{"compound": "ordered Rb0.5K1.5Se", "space_group": "#115", "method": "PBEsol", "static dielectric constant ε0": 6.2}
{"compound": "InSr2O3H", "space_group": "#107", "method": "HSE06", "calculated Eg (direct) [eV]": 4.617}